Computed values

LaY₄ (No. 166)
functional: PBEsol
energy of formation: 0.02 eV per atom

CdZr₃C₂ (No. 194)
functional: PBEsol
energy of formation: -0.74 eV per atom

AgCu₃Al₃ (No. 107)
functional: AM05
remark: doubtful: it includes the strain energy of another functional's geometry
energy of formation: -0.12 eV per atom

GdMnRuGa₂ (No. 119)
functional: PET-OMat-S (machine-learned potential)
energy of formation: -0.38 eV per atom

ZnInPSe (No. 160)
functional: N12
energy of formation: -0.40 eV per atom

Mo₂Ir₃Zn (No. 123)
functional: MACE-MPA-0 (machine-learned potential)
energy of formation: -0.29 eV per atom

Cu₂CdSnTe₄ (No. 40)
functional: SevenNet-l3i5 (machine-learned potential)
energy of formation: -0.22 eV per atom

In₂BiS₄ (No. 74)
functional: HSE06
remark: doubtful: it includes the strain energy of another functional's geometry
energy of formation: -0.43 eV per atom